Task: estimate the HSE06+rVV10 on r²SCAN+rVV10 geometries result for lone Pd atom on a substrate-free pristine 1T-PtSe2 single layer (remark: the same calculation in r2SCAN+rVV10 missed its lab check).
Answer: E_bind at the most favourable binding site, free-atom reference, positive when bound 2.20 eV

Q: What does scalar-relativistic r²SCAN give for an isolated pair of neutral K and W atoms (lowest electronic state found, the interaction energy over the bare nuclei's repulsion) (remark: not checked against measurements)?
A: The φ(r = 0.7 Å) is 0.0210, the φ(r = 0.8 Å) is 0.0145 and the φ(r = 0.9 Å) is 0.0101.